monoclinic IrCs4O4 in C2/m, No. 12; r2SCAN meta-GGA; bulk modulus 27 GPa
monoclinic Y2O4 in C2/m, No. 12; the Bethe-Salpeter equation for an X-ray absorption spectrum (on r2SCAN's bands); cross-section at the first peak of the O K edge by the Bethe-Salpeter equation 1.75 Mb
CsLuCdTe3 in Cmcm, (010) surface; r2SCAN meta-GGA; surface energy 0.2 J/m²
triclinic SiAsS in P-1, No. 2; r2SCAN+rVV10; volume 23 Å³ per atom
tetragonal In2CuLiSe4 in I-4, No. 82; phonons at Γ and the response to a field (r2SCAN); static permittivity, as AMSET was given it 10.4; polar phonon's effective energy 26 meV
cubic ZnSc3N in Pm-3m, No. 221; Meep, on r2SCAN; contrast of the mask's dense lines 93.4 %; mask's difference in best focus between two pitches 11.6 nm
TaSbO4 in P-1, (1-20) surface; r2SCAN meta-GGA; surface energy 0.6 J/m²
Si2Se in Cmcm; r2SCAN+rVV10; volume 23 Å³ per atom